## Si32C16O48H32 model of organosilicate glass (SiCOH) in which one bridge in four is CH2, reaction Si-C + H2S → Si-SH + H-C of one molecule with one Si-C bond, at one 1.84 Å bond picked as typical, with the attacked Si bonded to 3 O and 1 C, and the leaving C to 2 H and 2 Si at angles of 110°, 110° and 110° to the bond, before the molecule comes
r2SCAN+rVV10 results
remark: the glass is a bond-switching model
atoms-in-molecules (AIM) charge on the Si undergoing attack: 3.15 e
net Bader charge on the departing C: -1.45 e

## Hf2Si2O5N2 (amorphous), reaction Si-N + H2 → Si-H + H-N of one molecule with one Si-N bond, at one 1.69 Å bond picked as typical, with the attacked Si bonded to 2 O and 2 N, and the leaving N to 3 Si at angles of 120° and 151° to the bond, before the molecule comes
r2SCAN+rVV10 results
remark: a learned potential made the glass
atoms-in-molecules (AIM) charge on the Si undergoing attack: 3.16 e
net Bader charge on the departing N: -2.32 e

## amorphous SiO_x network with stoichiometry x = 1.75 (represented by Si40O70), reaction Si-O + H2 → Si-H + H-O of one molecule with one Si-O bond, at one 1.63 Å bond picked as typical, with the attacked Si bonded to 3 O and 1 Si, and the leaving O to 2 Si at an angle of 144° to the bond, with the molecule beside it, before it reacts
r2SCAN+rVV10 results
remark: the glass is a bond-switching model
atoms-in-molecules (AIM) charge on the Si undergoing attack: 2.56 e
net Bader charge on the departing O: -1.64 e
Bader effective charge of the attacking H atom from the molecule: 0.02 e
atoms-in-molecules (AIM) net charge of the transferred hydrogen: -0.02 e

## H-containing amorphous SiOCN (11 at.% H, simulated as Si40O40N18C10H14), reaction Si-C + H2S → Si-SH + H-C of one molecule with one Si-C bond, at one 1.88 Å bond picked as typical, with the attacked Si bonded to 2 O, 1 N and 1 C, and the leaving C to 2 H and 2 Si at angles of 106°, 106° and 129° to the bond, at the transition state
r2SCAN+rVV10 results
remark: the glass is a bond-switching model
atoms-in-molecules (AIM) charge on the Si undergoing attack: 3.04 e
net Bader charge on the departing C: -1.25 e
Bader charge on the S atom of the molecule: -0.42 e
atoms-in-molecules (AIM) net charge of the transferred hydrogen: 0.22 e

## amorphous fluorinated silicon oxide (SiOF) with 7 at.% fluorine (simulation cell Si36F8O68), reaction Si-F + H2S → Si-SH + HF of one molecule with one Si-F bond, at one 1.58 Å bond picked for a low transition state and for a low product, with the attacked Si bonded to 1 F and 3 O, and the leaving F to 1 Si, in the product
r2SCAN+rVV10 results
remark: the glass is a bond-switching model
atoms-in-molecules (AIM) charge on the Si undergoing attack: 3.14 e
Bader charge on the S atom of the molecule: -0.66 e

## hydrogenated amorphous silicon carbide (a-SiC:H, 42 at.% H, Si40C44H60 cell), reaction Si-C + HBr → Si-Br + H-C of one molecule with one Si-C bond, at one 1.92 Å bond picked as typical, with the attacked Si bonded to 4 C, and the leaving C to 2 H and 2 Si at angles of 103°, 109° and 120° to the bond, in the product
r2SCAN+rVV10 results
remark: the glass is a bond-switching model
atoms-in-molecules (AIM) charge on the Si undergoing attack: 2.59 e
net Bader charge on the departing C: -0.66 e
Bader charge on the Br atom of the molecule: -0.64 e
atoms-in-molecules (AIM) net charge of the transferred hydrogen: 0.00 e

## Y2Si2O7 (amorphous), reaction Si-O + HF → Si-F + H-O of one molecule with one Si-O bond, at one 1.57 Å bond picked for a low transition state, with the attacked Si bonded to 4 O, and the leaving O to 1 Si and 2 Y at angles of 125° and 140° to the bond, at the transition state
r2SCAN+rVV10 results
remark: a learned potential made the glass; other bonds change too; the highest of 2 saddles; the attacked bond doesn't fully break
atoms-in-molecules (AIM) charge on the Si undergoing attack: 3.24 e
net Bader charge on the departing O: -1.55 e
Bader charge on the F atom of the molecule: -0.82 e
atoms-in-molecules (AIM) net charge of the transferred hydrogen: 0.75 e

## Zn2SiO4 (amorphous), reaction Si-O + NH3 → Si-NH2 + H-O of one molecule with one Si-O bond, at one 1.65 Å bond picked for a low product, with the attacked Si bonded to 4 O, and the leaving O to 1 Si and 2 Zn at angles of 119° and 123° to the bond, at the transition state
r2SCAN+rVV10 results
remark: a learned potential made the glass; other bonds change too
atoms-in-molecules (AIM) charge on the Si undergoing attack: 3.18 e
net Bader charge on the departing O: -1.27 e
Bader charge on the N atom of the molecule: -1.55 e
atoms-in-molecules (AIM) net charge of the transferred hydrogen: 0.48 e

## amorphous SiCN:H dielectric whose H atomic fraction is 21% (represented by Si46N32C26H28), reaction Si-H + H2 → Si-H + H2 of one molecule with one Si-H bond, at one 1.49 Å bond picked as typical, with the attacked Si bonded to 1 H, 2 N and 1 C, and the leaving H to 1 Si, in the product
r2SCAN+rVV10 results
remark: the glass is a bond-switching model
atoms-in-molecules (AIM) charge on the Si undergoing attack: 2.90 e
Bader effective charge of the attacking H atom from the molecule: -0.67 e

## amorphous Si4O5N2, reaction Si-N + HCl → Si-Cl + H-N of one molecule with one Si-N bond, at one 1.71 Å bond picked as typical, with the attacked Si bonded to 1 O and 3 N, and the leaving N to 3 Si at angles of 113° and 119° to the bond, before the molecule comes
r2SCAN+rVV10 results
remark: a learned potential made the glass
atoms-in-molecules (AIM) charge on the Si undergoing attack: 3.13 e
net Bader charge on the departing N: -2.32 e

## porous organosilicate glass (SiCOH) with a CH3:Si ratio of 2:3 (Si27C18O45H54 model), reaction Si-O + H2S → Si-SH + H-O of one molecule with one Si-O bond, at one 1.63 Å bond picked as typical, with the attacked Si bonded to 3 O and 1 C, and the leaving O to 2 Si at an angle of 143° to the bond, with the molecule beside it, before it reacts
r2SCAN+rVV10 results
remark: the glass is a bond-switching model
atoms-in-molecules (AIM) charge on the Si undergoing attack: 3.15 e
net Bader charge on the departing O: -1.65 e
Bader charge on the S atom of the molecule: 0.01 e
atoms-in-molecules (AIM) net charge of the transferred hydrogen: 0.02 e

## silicon-rich hydrogenated amorphous silicon nitride (SiN:H) with 13% H (modelled as Si52N56H16), reaction Si-Si + HCl → Si-Cl + H-Si of one molecule with one Si-Si bond, at one 2.28 Å bond picked as typical, with the attacked Si bonded to 2 N and 2 Si, and the leaving Si to 2 N and 2 Si at angles of 86°, 102° and 119° to the bond, with the molecule beside it, before it reacts
r2SCAN+rVV10 results
remark: the glass is a bond-switching model
atoms-in-molecules (AIM) charge on the Si undergoing attack: 1.50 e
net Bader charge on the departing Si: 1.47 e
Bader charge on the Cl atom of the molecule: -0.41 e
atoms-in-molecules (AIM) net charge of the transferred hydrogen: 0.34 e